Computed values

copper (space group Fm-3m, No. 225), randomly placed As atoms on Cu sites, 12.0 defects per 100 lattice sites
functional: r2SCAN on PBEsol geometries
approx. Cu share of PDOS(E_F): 88 %
approx. As share of PDOS(E_F): 12 %

gaseous CuCl(py), name: chloro(pyridine)copper
functional: CCSD(T)//ωB97X-D3(BJ)
remark: not checked against measurements
IE_v: 8.82 eV
adiabatic ionization energy: 8.77 eV
VEA: 0.49 eV
AEA: 0.81 eV
E(neutral) − E(anion) at the anion's equilibrium geometry: 0.86 eV

hydroxylated wurtzite ZnO(10-10), with 3.0 terminal OH, 3.0 bridging OH and 3.0 H2O per nm², reaction O-H* + MgCp2 → O-Mg(C5H5)* + CpH (first ligand exchange), 1.34 nm² cell
functional: transition-state theory on HSE06-D3(BJ)//r2SCAN+rVV10
remark: r2SCAN+rVV10 missed its lab check on barriers; a higher saddle may lie on the way; other bonds change too
log₁₀ of the first-order rate constant for reaction from the adsorbed state, in s⁻¹, at 100 °C: 7.1
log₁₀ of the first-order rate constant for reaction from the adsorbed state, in s⁻¹, at 200 °C: 8.4
log₁₀ of the first-order rate constant for reaction from the adsorbed state, in s⁻¹, at 300 °C: 9.2
log₁₀ of the first-order rate constant for reaction from the adsorbed state, in s⁻¹, at 400 °C: 9.8

AlN(0001) with θ(F) = 3/4 ML, 1 ML being one per top Al, recoil ejection of F from the surface, topmost F, bonded to 1 surface Al atom, initial velocity along the outward normal, 1.00 nm² supercell, T = 0 K
functional: r2SCAN molecular dynamics
remark: not checked against measurements; the fragment may still share charge with the slab where its flight was stopped; from the kinematics of one elastic head-on hit from behind, so not a sputtering threshold
lowest helium-ion bombardment energy capable of producing the threshold recoil: 13.3 eV
lowest neon-ion bombardment energy capable of producing the threshold recoil: 7.65 eV
lowest argon-ion bombardment energy capable of producing the threshold recoil: 8.75 eV
lowest krypton-ion bombardment energy capable of producing the threshold recoil: 12.7 eV
lowest xenon-ion bombardment energy capable of producing the threshold recoil: 17.3 eV
electron energy at which the maximum energy transfer T_max equals the threshold recoil energy: 62.4 keV

α-quartz SiO2(10-10) with 7.6 vicinal silanols per nm², after adsorbing 6.1 HF per nm², 1.31 nm² cell
functional: rev-vdW-DF2//r2SCAN+rVV10
E_vac(modified) − E_vac(unmodified), each relative to the potential deep in the slab: 0.19 eV

the reaction Mo(CH2CHCH2)Cp(CO)2* → Mo(CH2CCH2)Cp(CO)2* + H* on Mo(111)
functional: harmonic transition-state theory on RPBE//rev-vdW-DF2
remark: the barrier may be far too high, as the path may not begin at the reactant's lowest pose
log10 k_fwd (s⁻¹) at 200 °C: 5.0
log10 k_fwd (s⁻¹) at 300 °C: 6.5
log10 k_fwd (s⁻¹) at 400 °C: 7.6
log10(k_rev/s⁻¹) at 300 °C, per site at unit coverages: 0.4
log10 of the reactive sticking probability at 300 °C: 0.0

gaseous AlH2(SH), name: dihydrido(sulfanyl)aluminium
functional: G0W0@ωB97X-D3(BJ)//ωB97X-D3(BJ)
remark: not checked against measurements
E_B of occupied level 2 (numbered from the HOMO, degenerate levels grouped): 11.3 eV
E_B of occupied level 3 (numbered from the HOMO, degenerate levels grouped): 11.7 eV
E_B of occupied level 4 (numbered from the HOMO, degenerate levels grouped): 14.0 eV
E_B of occupied level 5 (numbered from the HOMO, degenerate levels grouped): 15.1 eV
E_B of occupied level 6 (numbered from the HOMO, degenerate levels grouped): 22.5 eV

amorphous-phase Zr2Al2O7, reaction Zr-O + H2 → Zr-H + H-O of one molecule with one Zr-O bond, at one representative 2.17 Å Zr–O bond, attacked Zr coordinated by 7 O, leaving O by 1 Al and 2 Zr at 97° and 107° to that bond
functional: transition-state theory on r2SCAN+rVV10
remark: not checked against measurements; a learned potential made the glass; other bonds change too; rough, as the saddle's unstable mode wasn't resolved; the attacked bond doesn't fully break; no tunnelling or back reaction
log10 prefactor (s⁻¹, incl. ZPE term, 25 °C): 12.7
log10 prefactor (s⁻¹, incl. ZPE term, 400 °C): 12.5
log10 prefactor (s⁻¹, incl. ZPE term, 900 °C): 12.3